DFT results

| Formula | Symmetry | Case | Method | Remark | Result |
|---|---|---|---|---|---|
| K₂YHf₂O₂N₃ | R3̄m, No. 166 | temperature: 300 | Boltzmann equation in the hybrid HSE06 | - | mean phonon thermal conductivity at room temperature from Boltzmann transport with the HSE06 hybrid functional 9.96 W/(m K); κ_L along the lowest-κ_L direction (HSE06, 300 K) 2.48 W/(m K); maximum-to-minimum directional phonon thermal conductivity ratio at room temperature from HSE06 5.5; HSE06 average phonon linewidth-to-frequency ratio at room temperature 1.4 %; relative weight of the Wigner coherence term in κ_lat at room temperature (BTE with the HSE06 hybrid functional) 2.44 % |
| BS | C2/m | temperature: 300 | Boltzmann equation in the hybrid HSE06+D3 | - | mean phonon thermal conductivity at room temperature from Boltzmann transport with the HSE06 hybrid functional 121.39 W/(m K); HSE06 Boltzmann-transport lattice thermal conductivity κ_l along the poorest-conducting direction at room temperature 6.23 W/(m K); κ_L anisotropy (max/min) at room temperature from the HSE06 phonon BTE 39.43; HSE06-BTE average phonon linewidth normalized by frequency at room temperature 0.23 %; relative weight of the Wigner coherence term in κ_lat at room temperature (BTE with the HSE06 hybrid functional) 0.10 % |
| K₂Ti₄O₉ | C2/m, No. 12 | temperature: 300 | Boltzmann equation in the hybrid HSE06 | - | mean phonon thermal conductivity at room temperature from Boltzmann transport with the HSE06 hybrid functional 2.27 W/(m K); HSE06 Boltzmann-transport lattice thermal conductivity κ_l along the poorest-conducting direction at room temperature 0.98 W/(m K); κ_L anisotropy (max/min) at room temperature from the HSE06 phonon BTE 3.87; HSE06-BTE average phonon linewidth normalized by frequency at room temperature 3.00 %; relative weight of the Wigner coherence term in κ_lat at room temperature (BTE with the HSE06 hybrid functional) 27.00 % |
| Mg₃MoN₄ | P4̄3m, No. 215 | temperature: 300 | Boltzmann equation in the hybrid HSE06 | - | mean phonon thermal conductivity at room temperature from Boltzmann transport with the HSE06 hybrid functional 46.44 W/(m K); κ_L along the lowest-κ_L direction (HSE06, 300 K) 46.4 W/(m K); κ_L anisotropy (max/min) at room temperature from the HSE06 phonon BTE 1.00; HSE06-BTE average phonon linewidth normalized by frequency at room temperature 0.50 %; relative weight of the Wigner coherence term in κ_lat at room temperature (BTE with the HSE06 hybrid functional) 0.81 % |
| ordered Sn₀.₂Si₀.₈ | R3̄m, No. 166 | temperature: 300 | Boltzmann equation in the hybrid HSE06 | - | mean phonon thermal conductivity at room temperature from Boltzmann transport with the HSE06 hybrid functional 40.85 W/(m K); κ_L along the lowest-κ_L direction (HSE06, 300 K) 19.03 W/(m K); maximum-to-minimum directional phonon thermal conductivity ratio at room temperature from HSE06 2.7; HSE06 average phonon linewidth-to-frequency ratio at room temperature 0.3 %; relative weight of the Wigner coherence term in κ_lat at room temperature (BTE with the HSE06 hybrid functional) 0.44 % |
| TiTaOs₄AlSi | P4/mmm, No. 123 | temperature: 300 | Boltzmann equation in the hybrid HSE06 | - | mean phonon thermal conductivity at room temperature from Boltzmann transport with the HSE06 hybrid functional 20.94 W/(m K); HSE06 Boltzmann-transport lattice thermal conductivity κ_l along the poorest-conducting direction at room temperature 20.05 W/(m K); κ_L anisotropy (max/min) at room temperature from the HSE06 phonon BTE 1.07; HSE06-BTE average phonon linewidth normalized by frequency at room temperature 0.40 %; relative weight of the Wigner coherence term in κ_lat at room temperature (BTE with the HSE06 hybrid functional) 0.52 % |
| ScGaO₃ | I4̄m2, No. 119 | temperature: 300 | Boltzmann equation in the hybrid HSE06 | - | mean phonon thermal conductivity at room temperature from Boltzmann transport with the HSE06 hybrid functional 25.05 W/(m K); κ_L along the lowest-κ_L direction (HSE06, 300 K) 15.2 W/(m K); κ_L anisotropy (max/min) at room temperature from the HSE06 phonon BTE 1.97; HSE06-BTE average phonon linewidth normalized by frequency at room temperature 1.89 %; relative weight of the Wigner coherence term in κ_lat at room temperature (BTE with the HSE06 hybrid functional) 1.04 % |
| FeCrO₃ | R3c, No. 161 | temperature: 300 | Boltzmann equation in the hybrid HSE06 | without scattering by spins | mean phonon thermal conductivity at room temperature from Boltzmann transport with the HSE06 hybrid functional 20.50 W/(m K); HSE06 Boltzmann-transport lattice thermal conductivity κ_l along the poorest-conducting direction at room temperature 19.85 W/(m K); κ_L anisotropy (max/min) at room temperature from the HSE06 phonon BTE 1.10 |
| FeAlBP₃O₁₂ | P3̄, No. 147 | temperature: 300 | Boltzmann equation in the hybrid HSE06 | without scattering by spins | mean phonon thermal conductivity at room temperature from Boltzmann transport with the HSE06 hybrid functional 5.62 W/(m K) |
| Zn₂NiO₄ | P4₁22, No. 91 | temperature: 300 | Boltzmann equation in the hybrid HSE06 | - | mean phonon thermal conductivity at room temperature from Boltzmann transport with the HSE06 hybrid functional 14.71 W/(m K); HSE06 Boltzmann-transport lattice thermal conductivity κ_l along the poorest-conducting direction at room temperature 14.06 W/(m K); κ_L anisotropy (max/min) at room temperature from the HSE06 phonon BTE 1.14; HSE06-BTE average phonon linewidth normalized by frequency at room temperature 1.39 %; relative weight of the Wigner coherence term in κ_lat at room temperature (BTE with the HSE06 hybrid functional) 2.70 % |
| 3R-CuScO₂ | - | temperature: 300 | Boltzmann equation in the hybrid HSE06 | - | mean phonon thermal conductivity at room temperature from Boltzmann transport with the HSE06 hybrid functional 31.72 W/(m K); HSE06 Boltzmann-transport lattice thermal conductivity κ_l along the poorest-conducting direction at room temperature 24.70 W/(m K); κ_L anisotropy (max/min) at room temperature from the HSE06 phonon BTE 1.85; HSE06-BTE average phonon linewidth normalized by frequency at room temperature 1.19 %; relative weight of the Wigner coherence term in κ_lat at room temperature (BTE with the HSE06 hybrid functional) 0.47 % |
| ZnPt₂O₅ | Pmn2₁, No. 31 | temperature: 300 | Boltzmann equation in the hybrid HSE06 | - | mean phonon thermal conductivity at room temperature from Boltzmann transport with the HSE06 hybrid functional 30.02 W/(m K); HSE06 Boltzmann-transport lattice thermal conductivity κ_l along the poorest-conducting direction at room temperature 12.25 W/(m K); κ_L anisotropy (max/min) at room temperature from the HSE06 phonon BTE 4.65; HSE06-BTE average phonon linewidth normalized by frequency at room temperature 0.68 %; relative weight of the Wigner coherence term in κ_lat at room temperature (BTE with the HSE06 hybrid functional) 0.58 % |